{"formula": "CuAu-I ordered InGaAs2", "sg": "P-4m2", "case": "vacancy of In next to interstitial H, an ordered alloy, in its lowest form at each charge", "xc": "HSE06", "remark": "not checked against measurements", "Fermi level above EV at which the stable charge state changes between -1 and -2, for a hydrostatic volume change of -1.5% [eV]": 0.441, "Fermi level above EV at which the stable charge state changes between -1 and -2, for a hydrostatic volume change of +1.5% [eV]": 0.437, "Fermi level above EV at which the stable charge state changes between -1 and -2, with -2% biaxial strain in the (001) plane [eV]": 0.472, "Fermi level above EV at which the stable charge state changes between -1 and -2, with +2% biaxial strain in the (001) plane [eV]": 0.394, "(-1/-2) charge transition level above the VBM at -1% strain under uniaxial stress along [100] of the tetragonal cell, most favorable defect orientation [eV]": 0.432, "(-1/-2) charge transition level above the VBM at +1% strain under uniaxial stress along [100] of the tetragonal cell, most favorable defect orientation [eV]": 0.421}
{"formula": "regular Al-O bonding site near the all-amorphous interface of ZrO₂ on Al₂O₃", "case": "1.0 Å into the amorphous Al2O3 from interface 1, total charge 0, reaction: among the atoms of Al-O + HF, a step that breaks Zr-F, Zr-F, O-Al, O-H and Al-O and forms O-H, Al-F and Al-F", "xc": "r2SCAN+rVV10", "remark": "one path at one site in one model; a more direct path may be much lower; an end point may not be fully relaxed; not checked against measurements", "ETS − EIS [eV]": 1.44, "backward barrier [eV]": 1.59}
{"formula": "Ti(CH₃)Cl₃* + AlCl₃* -> Ti(CH₃)Cl₂* + AlCl₄* on γ-TiAl(110) with Al termination", "xc": "harmonic transition-state theory on r2SCAN+rVV10//rev-vdW-DF2", "remark": "the same calculation in rev-vdW-DF2 missed its lab check on barriers; the slab's lower magnetic state isn't used; further bonds break past the saddle", "log10 k_fwd (s⁻¹ per site, unit coverages) at 200 °C": 4.3, "log10 k_fwd (s⁻¹ per site, unit coverages) at 300 °C": 5.8, "log10 k_fwd (s⁻¹ per site, unit coverages) at 400 °C": 6.8}
{"formula": "aqueous half-reaction [Cu(C4H5NO4)(H2O)3] + e⁻ ⇌ [Cu(C4H5NO4)(H2O)]⁻ + 2 H2O", "case": "ligand, in any protonation state: iminodiacetate", "xc": "LC-ωPBE-D3(BJ)/SMD//B3LYP-D4 with no outer waters and a literature proton hydration energy", "remark": "the same calculation in ωB97M-V/SMD missed its lab check; the method's mean absolute error on like measurements is 0.44 V", "E°_red (vs. SHE) [V]": -0.19}